Compound	Symmetry	System	Functional	Result
YWN3	R3c	-3% [11-20] uniaxial strain	DFT (PBEsol)	frequency of the lowest Γ-point optical mode (negative values denote imaginary frequencies) 101.0 cm^-1; ⟨ε_∞⟩ 13.09; polarization-averaged long-wavelength refractive index 3.618
CdGa2Se4	P-42m	constrained to the ZnGa2Se4 lattice	HISS	frequency of the lowest Γ-point optical mode (negative values denote imaginary frequencies) 62.71 cm^-1
LiAuH2	R-3m	-3% uniaxial strain along [11-20]	DFT (PBEsol)	frequency of the lowest Γ-point optical mode (negative values denote imaginary frequencies) 234.9 cm^-1
chalcopyrite-type CuPN2	-	-1.2% [001] uniaxial strain	DFT (PBEsol)	frequency of the lowest Γ-point optical mode (negative values denote imaginary frequencies) 117.3 cm^-1; ⟨ε_∞⟩ 6.848; polarization-averaged long-wavelength refractive index 2.617; birefringence n_∥ − n_⊥ relative to the optic axis -0.045
MoSi2-type Ti2Pd	I4/mmm	-	BEEF-vdW	frequency of the lowest Γ-point optical mode (negative values denote imaginary frequencies) 149.9 cm^-1
BaPt2Zn2	I4/mmm	at a pressure of 3 GPa	MACE-MPA-0 (machine-learned potential)	frequency of the lowest Γ-point optical mode (negative values denote imaginary frequencies) 60.66 cm^-1
beta1-Ni3Si	-	under +4.5% shear between [110] and [001]	WC	frequency of the lowest Γ-point optical mode (negative values denote imaginary frequencies) 206.8 cm^-1
IrAgCu2	P4/mmm	at a pressure of 5 GPa	HISS	frequency of the lowest Γ-point optical mode (negative values denote imaginary frequencies) 89.82 cm^-1